{"formula": "SiO2/Si(001) stack compressed biaxially by 1.5%", "case": "Si atom (bonded to 1 H at 1.46 Å, 1 O at 1.64 Å and 2 Si at 2.32 to 2.34 Å; 0.7 Å into the Si from the interface) in a stack", "xc": "HSE06 hybrid DFT", "remark": "one small model of the interface", "intrinsic-atomic-orbital (IAO) charge of Si (ground state) [e]": 0.70}